DFT results

We ran BLYP on the (010) surface of Ba2SrAg (Pnma) (5.5 Å film) and found that its computed band gap is 0.00 eV. When Al5IrFe4 (P4/mmm) is calculated with HISS, the computed band gap is 0.00 eV.